HSE06 predicts that a complex of the C interstitial and the N interstitial in diamond cubic silicon in Fd-3m, cubic (charge 0, spin 1/2, about Cs symmetry, nucleus: Si with 4 Si at 2.33 to 2.36 Å, 5.14 Å from the atom with the most spin, mean of 2 alike) (remark: the isotropic part lacks core polarization) has a smallest-magnitude principal value of the ²⁹Si hyperfine tensor of -12.5 MHz, a middle principal silicon-29 HFC value by magnitude of -12.9 MHz and a silicon-29 hyperfine interaction along the principal axis of strongest coupling of -18.2 MHz.

HSE06 predicts that a Si self-interstitial in β-silicon nitride in P63/m, hexagonal (charge -1, spin 1/2, about Cs symmetry, nucleus: Si with 4 N at 1.83 to 1.84 Å and 1 Si at 2.28 Å, 2.28 Å from the atom with the most spin) (remark: the isotropic part lacks core polarization) has a smallest-magnitude principal value of the ²⁹Si hyperfine tensor of 20.0 MHz, a middle principal silicon-29 HFC value by magnitude of 20.2 MHz and a silicon-29 hyperfine interaction along the principal axis of strongest coupling of 22.4 MHz.

HSE06 gives a complex of a B-on-C substitution and a B-on-C substitution in 4H-silicon carbide in P63mc, hexagonal (4H polytype, charge -1, spin 1/2, on the quasi-cubic site of C and the quasi-cubic site of C, about Cs symmetry, nucleus: Si with 2 C at 1.87 to 1.88 Å and 2 B at 1.96 Å, 1.96 Å from the atom with the most spin) (remark: the isotropic part lacks core polarization) a smallest-magnitude principal value of the ²⁹Si hyperfine tensor of -21.9 MHz, a middle principal silicon-29 HFC value by magnitude of 53.5 MHz and a silicon-29 hyperfine interaction along the principal axis of strongest coupling of 56.2 MHz.

HSE06 predicts that a complex of a F-on-O substitution and a Mg-on-Si substitution in alpha-quartz silicon dioxide in P3221, trigonal (charge 0, spin 1/2, about C1 symmetry, nucleus: Si with 4 O at 1.59 to 1.67 Å, 1.67 Å from the atom with the most spin) (remark: HSE06, which gave the structure, may spread the hole too far; the isotropic part lacks core polarization) has a smallest-magnitude principal value of the ²⁹Si hyperfine tensor of 31.4 MHz, a middle principal silicon-29 HFC value by magnitude of 33.4 MHz and a silicon-29 hyperfine interaction along the principal axis of strongest coupling of 34.3 MHz.